DFT results

- Hf3AlN in Cmcm, Ag substituting for Hf (14-fold site), 1 in 18: HSE06 density of electronic states g(E) within roughly 0.4 eV on either side of the Fermi level 0.390 states/eV per atom
- Co<sub>2</sub>NbPt in No. 123, neutral cobalt vacancy (V<sub>Co</sub>), 32-atom cell: PBEsol density of electronic states g(E) within roughly 0.4 eV on either side of the Fermi level 0.685 states/eV per atom, spin polarization near the Fermi level -20.18 %, total spin magnetic moment of the cell 4.49 μB, highest spin moment of any atom 0.492 μB
- Al<sub>3</sub>Ca<sub>2</sub>Mg in No. 166, indium-on-aluminum substitution (In<sub>Al</sub>), 1 in 24: LDA density of electronic states g(E) within roughly 0.4 eV on either side of the Fermi level 0.542 states/eV per atom
- La2Pd4GeAs3 in P-4m2: r2SCAN density of electronic states g(E) within roughly 0.4 eV on either side of the Fermi level 0.409 states/eV per atom